Simulation summary

- ordered ZnGe$_{0.5}$Si$_{0.5}$As$_2$ (I-4): DFT-PBEsol elastic Debye temperature 342.0 K
- intermetallic V$_3$Zn$_6$Al$_2$Ga (C2/m), -1.5% isotropic strain within the (001) plane: DFT-PBEsol lowest optical phonon at the zone centre (negative if imaginary) 122.4 cm⁻¹
- intermetallic Pd$_3$FeZn$_2$ (P4/mmm): DFT-HSE06 energy of formation -0.6 eV per atom
- cesium sodium bismuth fluoride CsNa$_2$BiF$_6$ (R3): DFT-HSE06 theoretical smallest direct gap 6.442 eV
- intermetallic Sc$_2$CoPt$_3$Ag$_2$ (Fmmm): DFT-PBEsol volume 15 Å³ per atom
- CaNa$_2$GeCl$_6$ (R3), -2.25% isotropic strain within the (0001) plane: HSE06+BSE binding energy of the lowest direct exciton 0.917 eV, energy of the lowest bright exciton 4.205 eV, refractive index at 589 nm with excitons 2.017
- pyrite-type PdN2 (Pa-3): DFT-HSE06 theoretical smallest direct gap 0.511 eV
- Al3BP2As2 (Pmm2): DFT-PBEsol energy of formation -0.3 eV per atom